gaseous Sn(OAc), name: (acetato)tin / PBE0-D3(BJ)//ωB97X-D3(BJ) (remark: not checked against measurements) / vertical ionization potential: 6.72 eV / adiabatic ionisation energy: 6.60 eV / electron affinity at the fixed neutral geometry: 0.44 eV / adiabatic EA with rearrangement of the anion: 0.85 eV / vertical photodetachment energy of the anion in its rearranged form: 1.47 eV
gaseous W(CO)3(NH3), name: amminetricarbonyltungsten / PBE0-D3(BJ)//ωB97X-D3(BJ) (remark: not checked against measurements) / vertical ionization potential: 7.35 eV / adiabatic ionisation energy: 7.26 eV / electron affinity at the fixed neutral geometry: 0.91 eV / EA_adiab: 1.05 eV / vertical detachment energy of the anion: 1.20 eV